Calculated properties

According to PET-OMat-S+D3(BJ) (machine-learned potential), a neutral As vacancy (site 2 of 2) in Ga3PAs2 (P3m1) (under +0.5% of biaxial strain in the (0001) plane ({111} on the underlying cubic axes), 24-atom cell, from the pure elements) has a formation energy of 3.02 eV.

According to LDA, a neutral O vacancy (next to 1 Sn) in K2SnO3 (Pnma) (24-atom cell, from the pure elements) has a formation energy of 3.03 eV.

At the r2SCAN+D3(BJ) level, a 2D slab of WMoSe$_4$ (tungsten molybdenum selenide) (C2/m, No. 12) (1-layer-thick film) shows a cleavage energy of 0.45 J/m².

According to LDA, the indium monophosphide(1 1 0) surface (8.4 Å slab) has a CBM depth below vacuum of 4.00 eV. In experiments on it, the electron affinity is 4.38 eV (single crystal, (110) face, photoelectric threshold minus gap).

At the r²SCAN level, substitutional Br on the S site (next to 3 Mg and 1 Zn) in Mg$_2$CdZnS$_4$ (magnesium cadmium zinc sulfide) (R3m, No. 160) (substitution level 1/16) shows a unit-cell parameter a of 4.018 Å, a c-axis lattice parameter of 39.52 Å, an average nearest-neighbor distance at the 4-coordinate dopant site of 2.743 Å and a relative change in volume per atom of 2.356 %.

According to PET-MAD-S 1.6 (machine-learned potential), the titanium diarsenide(0 1 0) surface (Pnnm, No. 58) (3.3 Å slab) (remark: doubtful) has a surface energy per unit area of 0.78 J/m².

According to TPSS, the Mo-Ir-Pt compound Mo$_4$IrPt$_3$ (Pmm2, No. 25) (remark: doubtful: the average over energy may be far from the value at the Fermi level itself, and can even change the other way) has a density of states N(E) averaged over approximately E$_F$ ± 0.4 eV of 0.592 states/eV per atom.

According to r2SCAN+rVV10, a neutral C vacancy in Al2CO (P-6m2) (32-atom cell) (remark: doubtful: the moment doesn't fit the electron count, so bands are partly filled on this k-mesh) has a cell spin magnetic moment of 1.125 Bohr magnetons and a maximum site-projected spin moment of 0.091 Bohr magnetons.

At the GGA-PBE level, the (110) surface of B2 CoAl (Pm-3m) (16.2 Å film) shows a density of states N(E) averaged over approximately E$_F$ ± 0.2 eV of 0.489 states/eV per atom.

According to r²SCAN, CuOsO$_3$ (copper osmium oxide) (R-3c, No. 167) has a density of states N(E) averaged over approximately E$_F$ ± 0.4 eV of 0.698 states/eV per atom.

According to LDA, the cesium calcium tribromide(10-10) surface (P6$_3$/mmc, No. 194) (13.4 Å slab) has a calculated lowest direct bandgap of 4.122 eV.

According to GGA-PBEsol, the Li-La-Bi compound LiLaBi$_2$ (P4/nmm, No. 129) has a formation enthalpy of -0.79 eV per atom.